Computed values

r²SCAN gives an O atom (bonded to 2 In and 2 Zn; 2.04 Å from the defect) at an O vacancy with one H 4.3 Å away (charge -1; as H on metal; the missing O was bonded to 2 In and 2 Zn; the metals nearest to the vacant site are In at 1.7 Å, Zn at 1.9 Å, Zn at 2.0 Å, Zn at 2.6 Å and Zn at 3.3 Å) in amorphous In-Ga-Zn oxide (In:Ga:Zn = 1:1:2) (remark: such values missed their lab check; a learned potential made the glass; it may ionize in a larger cell; metals trap two of the electrons, and in HSE06 such forms are almost never as stable as charge +1; includes a lasting rearrangement of the glass) an electric quadrupole coupling constant C_Q of the O-17 nucleus of 1.75 MHz and an EFG asymmetry parameter η of 0.47.
r²SCAN molecular dynamics predicts that one impact of a neutral 25 eV Ar atom on initially bare W(110), after adding 14.2 F per nm² (incident along the normal, aimed at a point 0.1 Å from the highest W atom, on a line that passes 1.27 Å from F 1.6 Å above the top and 1.48 Å from F 1.6 Å above the top, slab at 0 K, depths below the host's highest atom, negative above it) (remark: one trajectory, not a mean) has a projectile depth at 1.2 fs of -4.55 angstrom, a projectile depth at 7.1 fs of -3.90 angstrom, a projectile depth at 13 fs of -3.26 angstrom, a projectile depth at 20.4 fs of -2.55 angstrom, a projectile depth at 31.1 fs of -1.88 angstrom and a projectile depth at 35.6 fs of -1.76 angstrom.